## tetragonal ordered CuIn0.5Al0.5Te2 in #121, mobile electrons
r2SCAN+SOC results
remark: The undoped crystal's own electrons and holes change the coefficient by 10 μV/K or more up to 10¹⁸ per cm³ at 600 K and up to 10¹⁹ at 900 K, and the second set's often at heavier doping and lower temperature too. Those values hang on the gap, and on giving electrons and holes the same relaxation time. r2SCAN usually makes a gap too narrow. HSE06 gives these bands a gap of 1.00 eV
600 K Seebeck coefficient when doped to 1e+18 carriers per cubic centimeter: -444 μV/K
600 K Seebeck coefficient when doped to 1e+19 carriers per cubic centimeter: -279 μV/K
600 K Seebeck coefficient when doped to 1e+20 carriers per cubic centimeter: -119 μV/K
600 K Seebeck coefficient when doped to 1e+21 carriers per cubic centimeter: -51 μV/K